Simulation summary

At the r²SCAN on r²SCAN+rVV10 geometries level, a surface Al atom (bonded to 3 O, and to I of the adsorbate; 0.5 Å above the adsorbate-free surface's top heavy atom) beside reacted HI (split into I (on Al) and H (on O)) on clean α-Al<sub>2</sub>O<sub>3</sub>(0001) surface (adsorbed at a surface density of 0.73 × 10¹⁴ per cm²) (remark: other products may be lower) shows an initial-state Bader charge of Al (no core hole) of 2.43 e and a q<sub>Bader</sub>(Al) with the core hole (hole charge included) of 2.59 e.